Simulation summary

* Ni4PtRuSi6 (Pmm2, #25): GGA-PBEsol volumetric mass density 7.977 g cm⁻³, mean nearest-neighbour distance 2.340 Å, lattice constant a 3.023 Å, b-axis lattice constant 3.327 Å, cell length c 14.48 Å, average Ru-site bond length (6 nearest neighbors) 2.422 Å
* As2CuIn3S2 (P-4m2, #115): GGA-PBEsol volumetric mass density 5.314 g cm⁻³, mean nearest-neighbour distance 2.481 Å, lattice constant a 4.148 Å, cell length c 11.30 Å, average Cu-site bond length (4 nearest neighbors) 2.334 Å
* InLa4SbSe2 (P2/m, #10): GGA-PBEsol volumetric mass density 6.475 g cm⁻³, mean nearest-neighbour distance 3.085 Å, lattice constant a 7.672 Å, b-axis lattice constant 4.353 Å, cell length c 7.707 Å, conventional unit-cell parameter β 108.8 °
* HgPb3Se2Te2 (Amm2, #38): HSE volumetric mass density 7.953 g cm⁻³, mean nearest-neighbour distance 2.862 Å, lattice constant a 4.467 Å, b-axis lattice constant 11.95 Å, cell length c 9.661 Å, average Pb-site bond length (4 nearest neighbors) 3.084 Å
* Al5SeP4 (R-3m): r²SCAN volumetric mass density 3.343 g cm⁻³, mean nearest-neighbour distance 2.502 Å, lattice constant a 3.616 Å, cell length c 44.45 Å, average Al-site bond length (6 nearest neighbors) 2.563 Å
* HfSTe (P21/m): r2SCAN+rVV10 volumetric mass density 6.746 g cm⁻³, mean nearest-neighbour distance 2.646 Å, lattice constant a 6.551 Å, b-axis lattice constant 3.808 Å, cell length c 6.704 Å, conventional unit-cell parameter β 95.37 °
* Au4CaP2 (Cmmm, #65): r²SCAN volumetric mass density 11.49 g cm⁻³, mean nearest-neighbour distance 2.528 Å, lattice constant a 4.301 Å, b-axis lattice constant 13.97 Å, cell length c 4.283 Å, mean first-shell distance at the Au site 2.850 Å
* BIn3N4 (Imm2, #44): HSE volumetric mass density 6.420 g cm⁻³, mean nearest-neighbour distance 1.875 Å, lattice constant a 3.203 Å, b-axis lattice constant 10.38 Å, cell length c 6.399 Å
* BiS3Sc (P-1, #2), P-1 chemical order, 75% hetero-pairs: r²SCAN volumetric mass density 4.658 g cm⁻³, mean nearest-neighbour distance 2.586 Å, lattice constant a 7.723 Å, b-axis lattice constant 7.822 Å, cell length c 10.31 Å
* C2Sc2Ti (C2/m, #12): r²SCAN volumetric mass density 3.685 g cm⁻³, mean nearest-neighbour distance 2.136 Å, lattice constant a 10.35 Å, b-axis lattice constant 4.669 Å, cell length c 6.479 Å, conventional unit-cell parameter β 111.3 °
* La2SbSe (Fd-3m), +2.4% biaxial strain in the (001) plane: r²SCAN volumetric mass density 5.996 g cm⁻³, mean nearest-neighbour distance 3.123 Å, min. Se–1NN distance 3.099 Å, maximum distance from Se to its first-shell neighbors 3.214 Å, strain along the (001) plane normal -0.624 %
* Gd4PSnTe2 (P2/m, #10): GGA-PBEsol volumetric mass density 7.768 g cm⁻³, mean nearest-neighbour distance 2.953 Å, lattice constant a 7.396 Å, b-axis lattice constant 4.239 Å, cell length c 7.461 Å, conventional unit-cell parameter β 109.1 °
* As2SbSn4 (C2, #5): GGA-PBEsol volumetric mass density 6.027 g cm⁻³, mean nearest-neighbour distance 2.732 Å
* CoInSn (F-43m, #216): r²SCAN volumetric mass density 8.404 g cm⁻³, mean nearest-neighbour distance 2.657 Å, lattice constant a 6.137 Å, average Co-site bond length (8 nearest neighbors) 2.657 Å
* Cd2MgO4Sn (Imm2, #44): r²SCAN volumetric mass density 5.266 g cm⁻³, mean nearest-neighbour distance 2.084 Å, lattice constant a 5.704 Å, b-axis lattice constant 5.861 Å, cell length c 8.145 Å, average Mg-site bond length (4 nearest neighbors) 2.006 Å
* Ca2GeS3 (C2/c, #15): r²SCAN volumetric mass density 3.045 g cm⁻³, mean nearest-neighbour distance 2.682 Å, lattice constant a 12.63 Å, b-axis lattice constant 5.676 Å, cell length c 7.982 Å, conventional unit-cell parameter β 108.4 °